Formula & Case & Method & I-Ni separation at the saddle point (bond formed in the reaction) [angstrom] & Si-Cl separation at the saddle point (bond formed in the reaction) [angstrom] & Si-I separation at the saddle point (bond broken in the reaction) [angstrom] & Cl-Ni separation at the saddle point (bond broken in the reaction) [angstrom] & ω_imag at the TS, lower bound on its absolute value [cm^-1] \\
\hline
NiCl2 (10-14) & ligand transfer Cl* + SiI(CH3)3 → I* + SiCl(CH3)3, which hands I to a top Ni atom (originally bonded to 5 Cl), 1.44 nm^2 surface supercell & r²SCAN+rVV10 & 2.62 & 2.55 & 3.14 & 2.44 & 109 \\